DFT results

DFT-HSE06 gives MgIn5Nb6O24 in P-1 a calculated E_gap of 2.09 eV.

r²SCAN+rVV10 predicts that Sr4SiTeSe in Pnma has a ΔH_f of -1.36 eV atom⁻¹.

DFT-r2SCAN predicts that 6H-perovskite Ba3CaIr2O9 in P63/mmc has a maximum local moment m_max of 0.34 μB, a saturation magnetisation μ_0M_s of 0.00 T, an abs(P(E_F)) of 0.00 % and an energy of the lowest non-ferromagnetic order relative to the ferromagnetic state of -12 meV per magnetic atom.

DFT-r2SCAN predicts that Zr7O2N6 in P63/mmc has a mass per unit volume of 6.82 g/cm3, an energy relative to the most stable decomposition products of 63 meV/atom, a cohesion energy of 7.20 eV atom⁻¹ and a density of states at the Fermi level of 0.06 per eV per atom.